{"formula": "In2Al4P3As3", "sg": "P3m1", "xc": "PET-OMAD-S (machine-learned potential)", "elastic stiffness c44 [GPa]": 28.54, "ν (Hill average)": 0.287, "Vickers hardness HV from an empirical formula [GPa]": 5.171, "polycrystalline longitudinal sound velocity [km s⁻¹]": 5.429, "transverse elastic wave velocity in the polycrystal [km s⁻¹]": 2.965, "ΘD (elastic) [K]": 344.8}
{"formula": "MoMnF6", "sg": "R-3", "xc": "PET-OMat-S (machine-learned potential)", "elastic stiffness c44 [GPa]": 14.43, "ν (Hill average)": 0.157, "polycrystalline longitudinal sound velocity [km s⁻¹]": 2.984, "transverse elastic wave velocity in the polycrystal [km s⁻¹]": 1.903, "ΘD (elastic) [K]": 246.2}
{"formula": "AgLi2PS4", "sg": "I-42m", "xc": "MACE-MPA-0 (machine-learned potential)", "elastic stiffness c44 [GPa]": 13.90, "ν (Hill average)": 0.323, "polycrystalline longitudinal sound velocity [km s⁻¹]": 4.152, "transverse elastic wave velocity in the polycrystal [km s⁻¹]": 2.124, "ΘD (elastic) [K]": 259.2}
{"formula": "LaTeO", "sg": "I4/mmm", "xc": "PET-OMAD-S+D3(BJ) (machine-learned potential)", "elastic stiffness c44 [GPa]": 17.59, "ν (Hill average)": 0.280}
{"formula": "BaGa4Ge3", "sg": "P4/mmm", "xc": "PET-OMat-S (machine-learned potential)", "elastic stiffness c44 [GPa]": 17.51, "ν (Hill average)": 0.354, "polycrystalline longitudinal sound velocity [km s⁻¹]": 3.322, "transverse elastic wave velocity in the polycrystal [km s⁻¹]": 1.577, "ΘD (elastic) [K]": 186.3}
{"formula": "La3O4Br", "sg": "P4/mmm", "xc": "PET-MAD-S 1.6 (machine-learned potential)", "elastic stiffness c44 [GPa]": 6.28, "ν (Hill average)": 0.343}
{"formula": "Li2KSb", "sg": "Fm-3m", "xc": "DFT (PBEsol)", "elastic stiffness c44 [GPa]": 13.59, "ν (Hill average)": 0.236, "polycrystalline longitudinal sound velocity [km s⁻¹]": 3.935, "transverse elastic wave velocity in the polycrystal [km s⁻¹]": 2.312, "ΘD (elastic) [K]": 269.9}
{"formula": "Ga2S2Se", "sg": "I41md", "xc": "r2SCAN meta-GGA", "elastic stiffness c44 [GPa]": 24.41, "maximum phonon frequency at Γ (simulation cell) [cm⁻¹]": 396.2, "ν (Hill average)": 0.217, "polycrystalline longitudinal sound velocity [km s⁻¹]": 4.050, "transverse elastic wave velocity in the polycrystal [km s⁻¹]": 2.434, "ΘD (elastic) [K]": 274.4}
{"formula": "HfTiN", "sg": "P4/nmm", "xc": "PET-MAD-S 1.6 (machine-learned potential)", "elastic stiffness c44 [GPa]": 118.9, "ν (Hill average)": 0.230, "polycrystalline longitudinal sound velocity [km s⁻¹]": 5.523, "transverse elastic wave velocity in the polycrystal [km s⁻¹]": 3.269, "ΘD (elastic) [K]": 452.6}
{"formula": "ordered ZnS0.4Se0.2Te0.4", "sg": "R3m", "xc": "PET-OMat-S (machine-learned potential)", "elastic stiffness c44 [GPa]": 22.02, "ν (Hill average)": 0.290, "polycrystalline longitudinal sound velocity [km s⁻¹]": 4.180, "transverse elastic wave velocity in the polycrystal [km s⁻¹]": 2.272, "ΘD (elastic) [K]": 259.8}
{"formula": "Zr3C2As", "sg": "P63/mmc", "xc": "PET-OMat-S (machine-learned potential)", "elastic stiffness c44 [GPa]": 134.9, "ν (Hill average)": 0.239, "polycrystalline longitudinal sound velocity [km s⁻¹]": 6.891, "transverse elastic wave velocity in the polycrystal [km s⁻¹]": 4.037, "ΘD (elastic) [K]": 536.8}
{"formula": "ZnFeMn2", "sg": "P4/mmm", "xc": "MACE-MPA-0 (machine-learned potential)", "elastic stiffness c44 [GPa]": 110.7, "ν (Hill average)": 0.315, "polycrystalline longitudinal sound velocity [km s⁻¹]": 4.990, "transverse elastic wave velocity in the polycrystal [km s⁻¹]": 2.594, "ΘD (elastic) [K]": 371.0}
{"formula": "ZrGe4SiN8", "sg": "R3m", "xc": "PET-OMat-S (machine-learned potential)", "elastic stiffness c44 [GPa]": 119.5, "ν (Hill average)": 0.231, "polycrystalline longitudinal sound velocity [km s⁻¹]": 7.919, "transverse elastic wave velocity in the polycrystal [km s⁻¹]": 4.684, "ΘD (elastic) [K]": 702.1}
{"formula": "Pb2CdSnTe4", "sg": "R3m", "xc": "DFT (PBEsol)", "elastic stiffness c44 [GPa]": 22.87, "ν (Hill average)": 0.323, "polycrystalline longitudinal sound velocity [km s⁻¹]": 3.096, "transverse elastic wave velocity in the polycrystal [km s⁻¹]": 1.584, "ΘD (elastic) [K]": 168.0}
{"formula": "Al2RhNi", "sg": "R3m", "xc": "PET-OMat-S (machine-learned potential)", "elastic stiffness c44 [GPa]": 58.24, "ν (Hill average)": 0.290, "polycrystalline longitudinal sound velocity [km s⁻¹]": 5.899, "transverse elastic wave velocity in the polycrystal [km s⁻¹]": 3.207, "ΘD (elastic) [K]": 443.6}
{"formula": "Ag2FePd3", "sg": "P4/mmm", "xc": "EAM (force field)", "remark": "doubtful: it relaxed to a cell whose proportions differ from the given one's by over 8%", "elastic stiffness c44 [GPa]": 59.73, "ν (Hill average)": 0.368, "polycrystalline longitudinal sound velocity [km s⁻¹]": 4.348, "transverse elastic wave velocity in the polycrystal [km s⁻¹]": 1.984, "ΘD (elastic) [K]": 270.4}
{"formula": "PtCuSb2", "sg": "P-3m1", "xc": "PET-OMAD-S (machine-learned potential)", "elastic stiffness c44 [GPa]": 32.55, "ν (Hill average)": 0.348, "polycrystalline longitudinal sound velocity [km s⁻¹]": 3.712, "transverse elastic wave velocity in the polycrystal [km s⁻¹]": 1.790, "ΘD (elastic) [K]": 221.1}
{"formula": "Mg2HgS2Se", "sg": "R3m", "xc": "PET-OMAD-S (machine-learned potential)", "elastic stiffness c44 [GPa]": 14.70, "ν (Hill average)": 0.367, "polycrystalline longitudinal sound velocity [km s⁻¹]": 4.071, "transverse elastic wave velocity in the polycrystal [km s⁻¹]": 1.866, "ΘD (elastic) [K]": 215.4}
{"formula": "AuPdYMg", "sg": "F-43m", "xc": "DFT-LDA", "elastic stiffness c44 [GPa]": 19.46, "ν (Hill average)": 0.409, "polycrystalline longitudinal sound velocity [km s⁻¹]": 3.804, "transverse elastic wave velocity in the polycrystal [km s⁻¹]": 1.491, "ΘD (elastic) [K]": 189.9}
{"formula": "KBC", "sg": "P63/mmc", "xc": "SevenNet-0 (machine-learned potential)", "remark": "doubtful: it relaxed to a cell whose proportions differ from the given one's by over 8%", "elastic stiffness c44 [GPa]": 10.39, "ν (Hill average)": 0.344, "polycrystalline longitudinal sound velocity [km s⁻¹]": 7.835, "transverse elastic wave velocity in the polycrystal [km s⁻¹]": 3.821, "ΘD (elastic) [K]": 545.2}
{"formula": "LuRb2CsI6", "sg": "R3", "xc": "PET-MAD-S 1.6+D3(BJ) (machine-learned potential)", "elastic stiffness c44 [GPa]": 4.09, "ν (Hill average)": 0.377, "polycrystalline longitudinal sound velocity [km s⁻¹]": 1.830, "transverse elastic wave velocity in the polycrystal [km s⁻¹]": 0.813, "ΘD (elastic) [K]": 73.87}
{"formula": "Ta4SbC2As", "sg": "P-6m2", "xc": "MACE-MPA-0 (machine-learned potential)", "elastic stiffness c44 [GPa]": 93.74, "ν (Hill average)": 0.315, "polycrystalline longitudinal sound velocity [km s⁻¹]": 5.072, "transverse elastic wave velocity in the polycrystal [km s⁻¹]": 2.635, "ΘD (elastic) [K]": 356.3}
{"formula": "NaAgC2", "sg": "P4/mmm", "xc": "MACE-MPA-0 (machine-learned potential)", "elastic stiffness c44 [GPa]": 5.42, "ν (Hill average)": 0.292}
{"formula": "BaZnAl3", "sg": "I4mm", "xc": "MACE-MPA-0 (machine-learned potential)", "elastic stiffness c44 [GPa]": 43.50, "ν (Hill average)": 0.239, "polycrystalline longitudinal sound velocity [km s⁻¹]": 4.882, "transverse elastic wave velocity in the polycrystal [km s⁻¹]": 2.860, "ΘD (elastic) [K]": 331.9}